PBEsol on r²SCAN+rVV10 geometries run on a free-standing (110) film of 6 cation layers cut from tetragonal (P42/nmc) ZrO2, indexed on a 3.6 × 3.6 × 5.2 Å cell, with 3 H2O taken up on each face per 26 Å² cell (remark: the same calculation in r2SCAN+rVV10 missed its lab check) finished: surface energy (mean of both faces, relative to the crystal and free H2O at 0 K) = -0.6 J/m2, energy change from the bare film (per H2O taken up, negative if favorable) = -1.356 eV
HSE06 on r²SCAN+rVV10 geometries run on isolated slab with 8 metal-atom layers built from bulk P21/c HfO2 in the (001) orientation, relaxed in-plane lattice parameters, as-cut surface areas, clean surfaces (remark: not checked against measurements) finished: surface energy (mean of both faces) = 1.5 J/m2, energy relative to the bulk monoclinic (P21/c) phase = 299.4 meV per cation, magnitude of the difference between its faces' vacuum levels = 0.00 eV